According to SCAN, MnRu4CuGa2 (space group P4/mmm) (remark: doubtful: it includes the strain energy of another functional's geometry) has a heat of formation of -0.11 eV atom⁻¹.

According to DFT-PBEsol, Nb<sub>4</sub>N<sub>3</sub> (space group R-3m) has a heat of formation of -1.09 eV atom⁻¹.

According to DFT-PBEsol, NbCs<sub>3</sub>Se<sub>2</sub>Te<sub>2</sub> (space group Fmm2) has a heat of formation of -0.95 eV atom⁻¹.

According to DFT-PBEsol, AlSc<sub>2</sub>Sb (space group Cmcm) has a heat of formation of -0.64 eV atom⁻¹.

At the DFT-r2SCAN level, Li3Ge (space group Fm-3m) shows a heat of formation of -0.35 eV atom⁻¹.

According to PET-OMat-S (machine-learned potential), Hf2CrRh (space group P4/mmm) has a heat of formation of -0.44 eV atom⁻¹.

According to MACE-MPA-0 (machine-learned potential), B<sub>5</sub>N<sub>3</sub>As<sub>2</sub> (space group Cm) (remark: doubtful: it relaxed to a cell whose proportions differ from the given one's by over 8%) has a heat of formation of -0.20 eV atom⁻¹.

According to mBEEF, Sc<sub>4</sub>SeO<sub>2</sub> (space group R-3m) (remark: doubtful: it includes the strain energy of another functional's geometry) has a heat of formation of -2.13 eV atom⁻¹.